Computed values

Crystal; Space group; Theory; Remark; net spin moment [μ_B/atom]
LuScBe2Ga2; P-6m2; DFT (r2SCAN); -; 0.0
rhombohedral Na₅AuSb₂ (sodium gold antimonide); R-3m, no. 166; r2SCAN+rVV10; -; 0.0
cubic CoRh intermetallic; Pm-3m, no. 221; DFT (r2SCAN); -; 1.6
cubic CaMg intermetallic; Pm-3m, no. 221; DFT (r2SCAN); -; 0.0
thortveitite-type Cd₂As₂O₇; -; DFT (PBE); -; 0.0
rhombohedral Tb₃ScS₆ (terbium scandium sulfide); R3, no. 146; DFT (r2SCAN); 4f moments left out; 0.0
orthorhombic FeVO₄ (iron vanadium oxide); Cmcm, no. 63; r2SCAN+U+rVV10; -; 0.0
BaSnF6; R-3; DFT (r2SCAN); -; 0.0
trigonal MnHfN₂ (manganese hafnium nitride); P3m1, no. 156; r2SCAN+rVV10; -; 0.0
LiZr2Ni2; P4/mbm; DFT (r2SCAN); -; 0.0
rhombohedral BaCr(BO₃)(CO₃); R3c, no. 161; DFT (PBE); -; 0.0
tetragonal Fe₆GaGe (iron gallium germanide); P4/mmm, no. 123; DFT (r2SCAN); -; 1.8
CuRuO3; C2; DFT (r2SCAN); -; 0.0
monoclinic LaBi₃O₄Te₂; C2/m, no. 12; r2SCAN+D4; -; 0.0
rhombohedral Nb₉B₂C₈; R-3m, no. 166; DFT (r2SCAN); -; 0.0
Fr2ZrAs2; Cmc21; r2SCAN+rVV10; -; 0.0